Computed values

When monoclinic KCu<sub>7</sub>CdO<sub>2</sub>(SeO<sub>3</sub>)<sub>2</sub>Cl<sub>9</sub> [C2/m, monoclinic] is calculated with HSE06 hybrid DFT, the magnitude of the largest Cu magnetic moment within atomic spheres is 0.74 μB and the magnitude of the largest O magnetic moment within atomic spheres is 0.14 μB. When monoclinic LiPm<sub>2</sub>IrO<sub>6</sub> [P2<sub>1</sub>/c, monoclinic] is calculated with HSE06 hybrid DFT (remark: 4f moments left out), the magnitude of the largest Ir magnetic moment within atomic spheres is 0.89 μB and the magnitude of the largest O magnetic moment within atomic spheres is 0.18 μB. We ran HSE06 hybrid DFT on Ag2CuHgCl6 [P1] and found that its magnitude of the largest Cu magnetic moment within atomic spheres is 0.64 μB. We ran HSE06 hybrid DFT on rhombohedral CsLi<sub>2</sub>CeBr<sub>6</sub> [R-3, rhombohedral] and found that its magnitude of the largest Ce magnetic moment within atomic spheres is 0.99 μB.